Simulation summary

## am-Ga2O3, Ga atom (bonded to 4 O; 3.56 Å from the defect) at an O vacancy (charge 0; the missing O was bonded to 4 Ga; nearest metals Ga at 2.0 Å, Ga at 2.1 Å, Ga at 2.3 Å, Ga at 2.3 Å and Ga at 3.1 Å)
r2SCAN meta-GGA results
remark: such values missed their lab check; a learned potential made the glass
C_Q (e²qQ/h) of ⁷¹Ga: 23.9 MHz
electric field gradient asymmetry parameter: 0.35

## gas-phase reaction CoCp(cod) → Co(cod) + Cp, cod: 1,5-cyclooctadiene
a collision-limit estimate on CCSD(T)//PBE0-D3(BJ) results
remark: not checked against measurements; the program warned about an electronic state
log10 of the upper-bound first-order rate constant (s⁻¹) in the high-pressure limit at 200 °C: -27.1
log10 of the upper-bound first-order rate constant (s⁻¹) in the high-pressure limit at 300 °C: -18.8
log10 of the upper-bound first-order rate constant (s⁻¹) in the high-pressure limit at 400 °C: -12.9

## amorphous Ga-Zn oxide (Ga:Zn = 1:1), O atom (bonded to 1 Ga and 3 Zn at 1.93 to 2.16 Å), defect-free, quenched sample 8
r2SCAN meta-GGA results
remark: such values missed their lab check; a learned potential made the glass
nuclear quadrupole coupling constant C_Q of ¹⁷O: 4.40 MHz
electric field gradient asymmetry parameter: 0.51

## low-cristobalite SiO2(101) carrying 4.9 single (Q³) SiOH groups per 100 Å², reaction O-GaEt2* + H → O-GaEt(CH2CH2)* + H2 (hydrogen abstraction by a radical; following O-H* + GaEt3 → O-GaEt2* + C2H6; the grafted Ga is bonded to one O and one OH of the surface), periodic cell with a 1.63 nm² cross section
RPBE//r²SCAN+rVV10 results
remark: not checked against measurements; no other adsorption site was searched
adsorption energy E_ads of the reactant (negative = exothermic): 0.09 eV

## hydroxylated α-Al2O3(0001) with a bridging OH density of 15.3 nm⁻², band of the bend of OH bonded to two Al and Hf (the lower in wavenumber of 2 such; one mode per cell) at the reacting site after the step O-H* + O-Hf(OH)3* → (O)2Hf(OH)2* + H2O (earlier: HfCl4 binds at O-H and loses Cl as HCl, then H2O replaces the grafted group's Cl with OH, releasing HCl (three times)), lateral cell size 1.4 nm²
rev-vdW-DF2 results
remark: not checked against measurements; the product may have lower forms
IR intensity per cell with the field normal to the surface: 20 km/mol

## O-vacancy defect near the interface of an amorphous Y2O3 film on amorphous SiO2, mixed Si/Y coordination (1 Si, 3 Y), 0.7 Å inside a-Y2O3 from interface 1
HISS results
remark: one site in one model; a nearby site is lower; a lower state of another sort isn't counted; a lower structure may be missing; the same calculation in HSE06 missed its lab check
Et − Ev (+2/+1), a-Y2O3: 2.35 eV

## ZrN (100) surface, bare before adsorption, with 14.3 × 10¹⁴ Br atoms/cm² adsorbed, removal of one surface atom as Zr(g), lateral cell area of 0.84 nm²
r²SCAN+rVV10 results
remark: not checked against measurements; a rebuilt layer, which a real surface needn't reach; an upper bound; its electronic state is in doubt; may include the layer's own relaxation
removal energy at the easiest site found, with any ligands taken from the surface: 14.44 eV

## ordered inverse spinel O4SnZn2 (P4_122, no. 91), Li_Zn, Wyckoff 4a site, 6-fold coordinated by O, mean neighbour distance 2.12 Å
DD-RSH-CAM results
remark: this method missed its lab check on levels
photoluminescence linewidth at 300 K for recombination of a conduction-band electron with the defect in charge state 0: 0.73 eV

## 4H-SiC (P63mc) with Pb on 6.25% of the Si sites (3.0×10²¹ cm⁻³), periodic array of neutral dopants, site beside 4 C (hexagonal), at the undoped r2SCAN lattice, site symmetry 3m, no spin-orbit coupling
TASK on r²SCAN geometries results
remark: not checked against measurements; another form is close in energy, and other methods may prefer it; the conduction band edge is ill-defined
fourth-lowest split CBM level, shift on doping: 0.596 eV
spectral weight of the fourth-lowest level into which the conduction band edge splits: 8 %

## substitutional Ta on the Ir site in amorphous Ir45Ta55, site-averaged
PBEsol on r²SCAN geometries results
remark: not checked against measurements; a learned potential made the glass; only 2 sites gave a value
substitution energy relative to bulk Ta and bulk Ir: 0.87 eV

## reaction Si2Cl6* → 2 SiCl3* on Mo/Si-terminated tetragonal MoSi2(110)
harmonic transition-state theory on optB88-vdW//rev-vdW-DF2 results
remark: the same calculation in rev-vdW-DF2 missed its lab check on barriers; the barrier may be too low, as DFT didn't follow the whole path; it probably has a faster way to split
base-10 logarithm of the forward reaction rate constant in s⁻¹ at 200 °C: 10.2
base-10 logarithm of the forward reaction rate constant in s⁻¹ at 300 °C: 10.6
base-10 logarithm of the forward reaction rate constant in s⁻¹ at 400 °C: 10.9
log10(k_rev/s⁻¹) at 300 °C, per site at unit coverages: 1.0
log10 of the reactive sticking coefficient at 300 °C: 0.0

## aminated monoclinic HfO2(001), with 3.8 bridging NH2 and 3.8 bridging OH per nm², then modified (added HCl: 5.7 per nm²), recoil ejection of Cl from the surface, kick along the outward normal to the Cl atom, which has no covalent bonds to the surface and lies 0.08 Å below the highest atom, 1.06 nm² cell at 0 K
r2SCAN meta-GGA results
remark: not checked against measurements; it's an ion on the surface but leaves neutral, so this includes moving an electron
rigid dissociation energy for loss of neutral Cl (no atoms relaxed): 5.27 eV

## cubic AsB (F-43m, no. 216), As_B-Si_B associate, lowest formation energy configuration for each q
DD-r²SCAN results
remark: the pair may not be bound; not checked against measurements
lowest diagonal component of the elastic dipole tensor in its principal axes, for charge state +1 and a Fermi level at the valence band edge (positive if it swells the crystal): 24.2 eV
middle eigenvalue of the elastic dipole tensor, charge state +1, EF at the valence band maximum (positive for lattice expansion): 27.2 eV
maximum principal elastic dipole, charge +1, EF − E_VBM = 0 (positive for expansion): 35.6 eV

## reaction Ru(CH3)Cp(CO)2* → Ru(CH2)Cp(CO)2* + H* on Ru(0001) precovered with 10.1 O per nm², simulation cell of 1.59 nm² in the surface plane
r²SCAN+rVV10//rev-vdW-DF2 results
remark: the same calculation in rev-vdW-DF2 missed its lab check on clean surfaces' barriers; the clean surface was searched harder than the layer; it binds differently on the clean surface
coverage-induced shift of the transition-state energy from its clean-surface value, both relative to the gas phase: 3.09 eV

## HfO4Zr (Pc, no. 7), W_Hf-H_i associate, N↑ − N↓ equivalent to 2 μB at q = -1 and 1 μB at q = -2, higher-lying local minimum at q = -1
r2SCAN meta-GGA results
remark: this method missed its lab check
(−1/−2) CTL above the VBM: 3.70 eV
(−1/−2) CTL below the CBM: 0.76 eV

## bare TiN(100) surface, surface Ti atom (bonded to 5 N, and to N of the adsorbate; level with the adsorbate-free surface's top heavy atom; one of 3 alike) beside the adsorbed product of the step W(NtBu)2(NMe2)2 → W(NtBu)2(NMe2)* + NMe2*, θ = 0.86 nm⁻²
r²SCAN ΔSCF on r²SCAN+rVV10 geometries results
remark: its lab check passed, but had no case like this; its calibration, in a metal, may not carry over; the product may have lower forms
Ti 2p3/2 binding energy (referenced to the Fermi level, calibrated to one measured line): 454.97 eV

## ZrO2 + 6.25 at.% Y + 6.25 at.% Nb (cation basis), orthorhombic Pbca, antipolar, in-plane cell vectors of the polar phase's (001) plane scaled by +2% biaxial strain, own orientation of lowest energy, one special quasi-random Zr28Y2Nb2O64 cell
r2SCAN meta-GGA results
remark: not checked against measurements
shortest edge length of the pseudo-cubic unit cell: 4.971 Å
second-longest pseudocubic lattice parameter: 5.182 Å
longest edge of the pseudocubic cell: 5.398 Å

## zirconium-doped P6₃mc GaN with 1.39% substitution on the gallium sublattice (6.1×10²⁰ dopant atoms/cm³), neutral dopants arranged periodically, fixed undoped r2SCAN cell, without spin-orbit interaction
LAK on r²SCAN geometries results
remark: not checked against measurements
number of free electrons donated by each dopant atom: 1

## baddeleyite (O2Zr), F_O-Mg_Zr associate, charge 0, spin 1/2, on the O site with 3 Zr at a mean 2.09 Å, about C1 symmetry, nucleus: O with 3 Zr at 2.03 to 2.18 Å, 2.91 Å from the atom with the most spin
r²SCAN on HSE06 geometries results
remark: this charge is never the stable one; in a test radical the isotropic part was over 25% off the all-electron value
¹⁷O isotropic hyperfine coupling constant: -5.89 MHz
axial component of the ¹⁷O hyperfine tensor, (A∥ − A_iso)/2: -6.10 MHz

## hydroxylated wurtzite ZnO(0001), with 5.6 bridging OH per nm², F atom (bonded to Cl; accepting an H bond from O) of intact adsorbed ClF3, coverage 0.92 per nm²
r²SCAN on r²SCAN+rVV10 geometries results
remark: the slab has an unscreened polarization field; partly dissociated, with a bond stretched by over 18%; at best metastable, as a reacted form is lower; a bond of the surface opens
Bader atomic charge q(F) in the electronic ground state: -0.57 e

## amorphous ternary oxide containing gallium and zinc in a mole ratio of 5 to 1, H atom (neighbours Ga at 1.57 Å (which has 3 O), Ga at 2.18 Å (4 O); nearest O at 2.48 and 2.58 Å) at an O vacancy holding two H (charge +2; as one H on metal and a hydroxyl; the missing O was bonded to 2 Ga and 1 Zn; nearest metals Ga at 1.8 Å, Ga at 2.1 Å, Zn at 2.5 Å, Ga at 2.9 Å and Ga at 3.1 Å)
LAK on r²SCAN geometries results
remark: such values missed their lab check, which had only other elements; a learned potential made the glass
²H QCC (C_Q): 0.089 MHz
electric field gradient asymmetry parameter: 0.03

## SiTi (Pnma, no. 62), interstitial cadmium (Cd_i) diffusion, a > c > b
r2SCAN meta-GGA results
remark: not checked against measurements
migration barrier in all three dimensions: 2.37 eV
highest saddle-point energy along the Cd diffusion path relative to bulk Cd: 8.24 eV
relative energy of the true interstitial configuration, referenced to the most stable configuration with the atom on a host site: 1.00 eV
migration barrier for purely interstitial diffusion, without occupying a host lattice site: 1.36 eV

## amorphous Ga-Zn oxide (Ga:Zn = 2:1), O atom (bonded to 3 Ga; 4.00 Å from the defect) at an O vacancy holding one H (charge +1; as H on metal; the missing O was bonded to 3 Ga; nearest metals Ga at 1.8 Å, Ga at 1.9 Å, Ga at 2.8 Å, Ga at 3.5 Å and Ga at 3.7 Å)
LAK on r²SCAN geometries results
remark: such values missed their lab check; a learned potential made the glass; includes a lasting rearrangement of the glass
nuclear quadrupole coupling constant C_Q of ¹⁷O: 5.25 MHz

## h-BN (P63/mmc), Mg on B's site next to N on B's site, at the measured lattice, charge +1, atom: Mg with 4 N at 1.88 to 2.16 Å, part of the defect
HSE06 ΔSCF on r²SCAN geometries results
remark: such values missed their lab check, which had only other elements; the frozen core may make Mg's shifts 10 to 20% too large
Mg 2p XPS chemical shift vs. Mg on the B site (q = -1): 2.71 eV